Simulation summary

1. RhPd4 (space group R-3m, #166), neutral palladium vacancy (next to 9 Pd and 3 Rh), 35-atom cell: r2SCAN+SOC DOS near E_F (about ±0.4 eV) 1.576 states/eV per atom
2. CaPt5Sb (space group P-1, #2): DFT (PBEsol) DOS near E_F (about ±0.4 eV) 0.612 states/eV per atom
3. C15 NbCo2: DFT (LDA) DOS near E_F (about ±0.4 eV) 1.545 states/eV per atom
4. Ni2Cu4Al9 (space group P-3m1, #164), neutral copper vacancy (next to 8 Al and 3 Cu), 45-atom cell: DFT (PBEsol) DOS near E_F (about ±0.4 eV) 0.227 states/eV per atom
5. Fe3Sn2Ge (space group P6/mmm, #191), indium-for-germanium substitution, 1 in 6: DFT (PBEsol) (remark: not the ground state) DOS near E_F (about ±0.4 eV) 0.859 states/eV per atom, electron spin polarization in an energy window around E_F -45.76 %, largest atomic spin magnetic moment 1.840 μB
6. Ti3VC2P2 (space group P3m1, #156): rev-vdW-DF2 DOS near E_F (about ±0.4 eV) 0.475 states/eV per atom
7. Ti3Ta2NbRu6 (space group I4/mmm, #139), neutral titanium vacancy (site 1 of 2), 24-atom cell: rev-vdW-DF2 DOS near E_F (about ±0.4 eV) 0.614 states/eV per atom
8. Mn2FeNi (space group P4/mmm, #123), copper-for-iron substitution, 1 in 8: DFT (r2SCAN) (remark: doubtful) DOS near E_F (about ±0.4 eV) 0.498 states/eV per atom, electron spin polarization in an energy window around E_F 52.02 %, net spin magnetic moment per cell 65.31 μB, largest atomic spin magnetic moment 3.623 μB
9. Zr4AuGa (space group P4/mcc): DFT (r2SCAN) DOS near E_F (about ±0.4 eV) 1.095 states/eV per atom
10. Si4GeSn3 (space group Pmm2, #25), neutral germanium vacancy, 32-atom cell: hybrid DFT (HSE06) DOS near E_F (about ±0.4 eV) 0.167 states/eV per atom
11. MgIrGe (space group P-62m, #189), indium-for-germanium substitution (next to 3 Ir and 6 Mg), 1 in 9: DFT (r2SCAN) DOS near E_F (about ±0.4 eV) 0.310 states/eV per atom
12. orthorhombic Mo2C, silicon-for-carbon substitution, 1 in 8: BLYP DOS near E_F (about ±0.4 eV) 0.630 states/eV per atom
13. Al4Hf2NbC6 (space group R-3m, #166), zirconium-for-hafnium substitution, 1 in 8: hybrid DFT (HSE06) DOS near E_F (about ±0.4 eV) 0.140 states/eV per atom
14. HfTi3C2Si2 (space group Pm, #6), neutral carbon vacancy (next to 1 Hf and 5 Ti), 32-atom cell: DFT (PBEsol) DOS near E_F (about ±0.4 eV) 0.529 states/eV per atom
15. AlB2-type TaB2 (space group P6/mmm, #191), vanadium-for-tantalum substitution, 1 in 8: TM DOS near E_F (about ±0.4 eV) 0.323 states/eV per atom
16. Ti4Ni4GeSi3 (space group Pm), Sc substituting for Ti (next to 1 Ge, 6 Ni and 4 Si), 12.5% Sc: DFT (PBEsol) DOS near E_F (about ±0.4 eV) 0.594 states/eV per atom